According to optB86b-vdW, the (100) surface of ZrCoBC (space group P4/nmm) (10.1 Å thin film) has a work function of 4.5 eV.